Computed values

ωB97M-V//ωB97X-D3(BJ) gives the gas-phase reaction HfF4(C2H4)⁻ → HfF3(C2H4) + F⁻ (remark: not checked against measurements) a reaction energy for dissociation at 0 K of 3.96 eV. B2GP-PLYP-D3(BJ)//ωB97X-D3(BJ) predicts that gaseous SiH2FBr (name: bromofluorosilane) has a vertical ionization potential of 11.21 eV and an adiabatic ionization energy (AIE) of 10.80 eV. HSE06 on r²SCAN geometries predicts that an O atom (bonded to 4 In; 3.93 Å from the defect) at an O vacancy holding two H (charge +2; as one H on metal and a hydroxyl; the missing O was bonded to 4 In; nearest metals In at 2.0 Å, In at 2.3 Å, In at 2.4 Å, In at 3.0 Å and In at 3.7 Å) in amorphous In2O3 (remark: such values missed their lab check; a learned potential made the glass) has a ¹⁷O quadrupolar coupling constant C_Q of 2.75 MHz. DFT (r2SCAN) predicts that the Bi_Zn defect in B4 zinc oxide (remark: this charge state isn't settled) has a nearest-neighbor Bi-O distance (charge state +2) of 2.11 angstrom and a displacement of Bi from the lattice site in charge state +2 of 0.01 angstrom. r²SCAN+rVV10 gives a slab model of the orthorhombic Pca21 HfO2 (010) surface (free-standing, 6 cation layers) (polar axis [001], HF-covered surfaces (1 HF/26 Å² each)) (remark: not checked against measurements) a percentage change from bulk in the separation of cation layers 1 and 2 (labelled from the surface inwards, mean of upper and lower faces) of -1.4 %, a percentage change from bulk in the separation of cation layers 2 and 3 (labelled from the surface inwards, mean of upper and lower faces) of 0.1 % and a percentage change from bulk in the separation of cation layers 3 and 4 (labelled from the surface inwards, mean of upper and lower faces) of -0.5 %. LDA on r²SCAN+rVV10 geometries gives a free-standing (101) film of 8 cation layers cut from polar orthorhombic (Pca21) ZrO2 (polar axis c, with 1 × (3 O replaced by 2 N) on each face per 37 Å² cell, faces named by its polarization as cut) (remark: not checked against measurements) an energy of the parent bulk crystal relative to the bulk monoclinic (P21/c) phase of 40.1 meV per cation. DFT (r2SCAN) gives InAs (F-43m) with O on 6.25% of the As sites (1.1×10²¹ cm⁻³) (periodic array of neutral dopants, at the undoped r2SCAN+rVV10 lattice, site symmetry -43m) (remark: not checked against measurements) a mean nearest-neighbour distance of oxygen of 2.318 angstrom, a deviation of the oxygen position from the ideal site of 0.00 angstrom and an average first-nearest-neighbor (1NN) distance at the host site prior to substitution of 2.634 angstrom. r²SCAN+rVV10 gives an F atom (bonded to Al and Ru of the surface) of reacted WF6 (split into F4W (on Al and Ru) and 2 × F (on Al and Ru)) on bare RuAl(110) (coverage 1.00 per nm²) (remark: other products may be lower) a distance from adsorbate F to the bonded surface Al atom of 1.77 angstrom, a distance from adsorbate F to the bonded surface Ru atom of 2.20 angstrom and a height along the surface normal, measured from the adsorbate-free slab's topmost heavy atom of 1.5 angstrom. rev-vdW-DF2 gives CH2C(CH)CH adsorption on Ru/Si-terminated CsCl-type RuSi(110) a minimum adsorbate–surface C–Si distance of 1.84 angstrom, a minimum adsorbate–surface C–Ru distance of 2.07 angstrom, a maximum C–H bond distance in the adsorbate of 1.11 angstrom and a max. C-C bond length (adsorbate) of 1.46 angstrom. rev-vdW-DF2 predicts that CH3C(O)CHC(CH2)O adsorbed on Al/Sc-terminated Al3Sc(111) (remark: this method missed its lab check) has a reaction energy to form it from the gases CH4, H2O and H2 of 3.27 eV. transition-state theory on rev-vdW-DF2//r²SCAN+rVV10 gives the reaction Ru(tmm)(CO)3 → Ru(tmm)(CO)2* + CO (Ru(tmm)(CO)3 = tricarbonyl(trimethylenemethane)ruthenium) at a full inhibitor layer of benzotriazole (bound by benzotriazole + OH* → C6H4N3* + H2O; 2.1 per nm²) on amorphous SiO2 surface bearing 4.1 OH groups per nm² (1.45 nm² surface unit cell, gas-phase pressure of 10 Pa) (remark: not checked against measurements; an unconfirmed saddle; one patch of a glass that a learned potential made; the slab has a lower form; with estimated vibrations) a lg(r_net / s⁻¹) per site, competing pathways excluded, T = 150 °C of -20.5, a lg(r_net / s⁻¹) per site, competing pathways excluded, T = 250 °C of -16.9 and a lg(r_net / s⁻¹) per site, competing pathways excluded, T = 350 °C of -14.5. hybrid DFT (HSE06) predicts that Ta on W's site beside O on Se's site in free-standing monolayer 2H-WSe2 (remark: such sites, shapes and spins missed their lab check) has an atomic charge of Ta by Bader partitioning, total charge -1 of 1.81 e, an O–W bond length to the nearest neighbor (q = -1) of 2.06 angstrom and an atomic charge of O by Bader partitioning, total charge -1 of -1.20 e. HSE06 on r²SCAN+rVV10 geometries predicts that a 180° ferroelectric domain wall lying in the (11-20) plane of wurtzite GaN (armchair inversion domain boundary, +2% biaxial strain perpendicular to the c axis) (remark: not checked against measurements; small changes of the gap are unreliable) has a calculated band gap (of a single domain, on the supercell's k-mesh) of 2.95 eV, a calculated band gap (with the walls, on the supercell's k-mesh) of 2.93 eV, a VBM shift relative to a single domain of 0.04 eV and a ΔEc relative to a single domain of 0.02 eV. r²SCAN + Landauer transport gives θ-CuAl2 symmetric tilt grain boundary (101)[010] with substitutional Co on Cu sites (solute coverage 4.34 atoms/nm²) (remark: this method missed its lab check on pure metals' clean boundaries; a lower structure of the clean boundary exists; may not be converged) a ΔRA relative to the clean boundary of 0.309 fΩ m², an area-normalized resistance of 0.977 fΩ m², a mean reflection coefficient for electrons of 48.8 % and a Landauer–Büttiker conductance per unit area of 0.4997 ×10¹⁵ S/m². r²SCAN with HSE06 band edges predicts that the H_Si defect in diamond cubic silicon in Fd-3m (optimal growth conditions for doping, H at -0.71 eV and Si at 0 eV on a chemical-potential scale where the pure elements are 0) (remark: the defect may not keep this charge in a larger cell; an unsure finite-size correction; not checked against measurements) has an E_f(q = -3, EF = E_VBM) of 8.03 eV. r²SCAN+rVV10 gives h-BN-like Al0.83Sc0.17N with 4.17% In substitution on the cation sublattice, layers constrained to be planar (stress-free, Al38Sc8In2N48 SQS supercell, one configuration) an effective coordination of N atoms of 4.5 and a mean bond length at N sites of 1.987 angstrom.